First-principles data

ferroelectric Pca2_1 Hf0.5Zr0.5O2(001) film sandwiched between W(110) electrodes under short-circuit conditions, 8 cation planes thick, ordered alloy, bcc W strained to fit the film, abrupt single-domain model, polarization counted from cubic fluorite, with Al in place of all the outermost cations and 1/2 O removed for each outermost cation at its top interface / TASK on r²SCAN+rVV10 geometries (remark: not checked against measurements) / difference in average electron barrier height of the two interfaces (polarization up minus down): -0.77 eV
ferroelectric Pca2_1 Hf0.5Zr0.5O2(001) film sandwiched between Mo(110) electrodes under short-circuit conditions, 8 cation planes thick, ordered alloy, bcc Mo strained to fit the film, abrupt single-domain model, polarization counted from cubic fluorite, with 1/2 O removed and 1/2 N added for each outermost cation at its top interface / LDA on r²SCAN+rVV10 geometries (remark: not checked against measurements) / difference in average electron barrier height of the two interfaces (polarization up minus down): 0.02 eV / energy of the up-polarized state relative to the down-polarized state: -0.17 J/m²